First-principles data

Calculations on interstitial Cu in rock-salt ZnO (space group Fm-3m) with the study of a defect (r2SCAN, against HSE06's band edges) yield a defect formation energy E_f (E_F at midgap, most favorable chemical potentials) of 2.96 eV and an interstitial formation energy at mid-gap (elemental reference) of 2.96 eV. With the study of a defect (r2SCAN, against HSE06's band edges, with one trapped carrier's self-interaction removed), we obtain for an Al interstitial in Mo3Bi10O24 (space group C2) a defect formation energy E_f (E_F at midgap, most favorable chemical potentials) of 1.26 eV and an interstitial formation energy at mid-gap (elemental reference) of -3.80 eV. Calculations on Sb on Te's site in CdBeTe2 (space group Pna21) with the study of a defect (r2SCAN+rVV10, against HSE06's band edges, with one trapped carrier's self-interaction removed) yield a defect formation energy E_f (E_F at midgap, most favorable chemical potentials) of 0.21 eV. Calculations on interstitial Li in BaZn2O3 (space group Immm) with the study of a defect (r2SCAN, against HSE06's band edges) yield a defect formation energy E_f (E_F at midgap, most favorable chemical potentials) of 1.10 eV and an interstitial formation energy at mid-gap (elemental reference) of -0.30 eV. Calculations on an In-for-Ru substitution in ordered RuSe0.5S1.5 (space group P21) with the study of a defect (r2SCAN, against HSE06's band edges) yield a defect formation energy E_f (E_F at midgap, most favorable chemical potentials) of 1.20 eV and a defect formation energy at mid-gap on the lowest-energy site under the most favorable growth conditions of 1.20 eV. Calculations on a N interstitial in ordered Sn0.125Ge0.875Te (space group R3m) with the study of a defect (r2SCAN+rVV10, against HSE06's band edges) yield a defect formation energy E_f (E_F at midgap, most favorable chemical potentials) of 2.34 eV and an interstitial formation energy at mid-gap (elemental reference) of 1.31 eV. With the study of a defect (r2SCAN, against HSE06's band edges), we obtain for a Fe-for-Sn substitution in SnZn2SiN4 (space group Pmn21) a defect formation energy E_f (E_F at midgap, most favorable chemical potentials) of 1.24 eV. With the study of a defect (r2SCAN, against HSE06's band edges), we obtain for interstitial Fe in kyanite (Al2SiO5) (space group P-1) a defect formation energy E_f (E_F at midgap, most favorable chemical potentials) of 4.67 eV and an interstitial formation energy at mid-gap (elemental reference) of 4.67 eV. Calculations on a native S interstitial in GaHg2AgS4 (space group I-42m) with the study of a defect (r2SCAN, against HSE06's band edges) yield a defect formation energy E_f (E_F at midgap, most favorable chemical potentials) of 1.35 eV and an interstitial formation energy at mid-gap (elemental reference) of 1.35 eV. With the study of a defect (r2SCAN, against HSE06's band edges), we obtain for a Cr-for-In substitution in CaFe2O4-type In2SrO4 a defect formation energy E_f (E_F at midgap, most favorable chemical potentials) of 0.32 eV. Calculations on an As-for-Te substitution in ordered Mg0.2Zn0.8Te (space group P3m1) with the study of a defect (r2SCAN+rVV10, against HSE06's band edges, with one trapped carrier's self-interaction removed) yield a defect formation energy E_f (E_F at midgap, most favorable chemical potentials) of 0.22 eV. With the study of a defect (r2SCAN+rVV10, against HSE06's band edges), we obtain for a Ni interstitial in HgCu2SiTe2Se2 (space group C2) a defect formation energy E_f (E_F at midgap, most favorable chemical potentials) of 1.82 eV and an interstitial formation energy at mid-gap (elemental reference) of 1.17 eV. Calculations on a Ge-for-Te substitution in Bi2TeO6 (space group Cmce) with the study of a defect (r2SCAN, against HSE06's band edges) yield a defect formation energy E_f (E_F at midgap, most favorable chemical potentials) of 2.05 eV. Calculations on a Cu monovacancy in In2CuPS2 (space group I-4m2) with the study of a defect (r2SCAN+rVV10, against HSE06's band edges) yield a defect formation energy E_f (E_F at midgap, most favorable chemical potentials) of 0.89 eV. Calculations on a Mo-for-Ag substitution in HgAg2SiTe4 (space group I-42m) with the study of a defect (r2SCAN+rVV10, against HSE06's band edges) yield a defect formation energy E_f (E_F at midgap, most favorable chemical potentials) of 2.91 eV. With the study of a defect (r2SCAN, against HSE06's band edges), we obtain for interstitial H in CuBC4N4 (space group P-43m) a defect formation energy E_f (E_F at midgap, most favorable chemical potentials) of 1.61 eV. Calculations on a H interstitial in ordered HgSe0.2S0.8 (space group P3m1) with the study of a defect (r2SCAN+rVV10, against HSE06's band edges) yield a defect formation energy E_f (E_F at midgap, most favorable chemical potentials) of 0.40 eV. With the study of a defect (r2SCAN, against HSE06's band edges), we obtain for Rh on Zn's site in Zn3TeS2 (space group Cc) a defect formation energy E_f (E_F at midgap, most favorable chemical potentials) of 1.94 eV. With the study of a defect (r2SCAN, against HSE06's band edges, with one trapped carrier's self-interaction removed), we obtain for interstitial F in Si(CN2)2 (space group Pn-3m) a defect formation energy E_f (E_F at midgap, most favorable chemical potentials) of 0.78 eV and an interstitial formation energy at mid-gap (elemental reference) of -2.78 eV. Calculations on Na on Mg's site in beta-Mg3As2 (space group P-3m1) with the study of a defect (r2SCAN, against HSE06's band edges) yield a defect formation energy E_f (E_F at midgap, most favorable chemical potentials) of -0.37 eV. Calculations on a Ba-for-La substitution in LaP7 (space group P21/c) with the study of a defect (r2SCAN, against HSE06's band edges) yield a defect formation energy E_f (E_F at midgap, most favorable chemical potentials) of 0.85 eV. Calculations on a native Mg interstitial in ordered MgSe0.5S0.5 (space group P-4m2) with the study of a defect (r2SCAN, against HSE06's band edges, with one trapped carrier's self-interaction removed) yield a defect formation energy E_f (E_F at midgap, most favorable chemical potentials) of 0.21 eV and an interstitial formation energy at mid-gap (elemental reference) of 0.21 eV. Calculations on a Cu interstitial in Mg2GeSiN4 (space group Pmn21) with the study of a defect (r2SCAN, against HSE06's band edges) yield a defect formation energy E_f (E_F at midgap, most favorable chemical potentials) of 4.03 eV and an interstitial formation energy at mid-gap (elemental reference) of 4.03 eV. With the study of a defect (r2SCAN+rVV10, against HSE06's band edges), we obtain for a P-for-S substitution in CdI2-type SiS2 (space group P-3m1) a defect formation energy E_f (E_F at midgap, most favorable chemical potentials) of 1.67 eV.